Simulation summary

DFT (r2SCAN) predicts that KMoO₆I (P2₁/c) has an absolute value of the nuclear quadrupole coupling constant of molybdenum of 3.48 MHz, a position of the highest-frequency peak in the molybdenum NQR spectrum of 1.03 MHz, a principal EFG component Vzz at the I site of -55.8 ×10²¹ V/m², an iodine electric field gradient (EFG) asymmetry parameter of 0.25, an absolute value of the nuclear quadrupole coupling constant of iodine of 927 MHz and a position of the highest-frequency peak in the iodine NQR spectrum of 275 MHz. DFT (r2SCAN) gives RuMg₂Sc (P4mm) an absolute value of the nuclear quadrupole coupling constant of ruthenium of 88.6 MHz and a position of the highest-frequency peak in the ruthenium NQR spectrum of 26.6 MHz.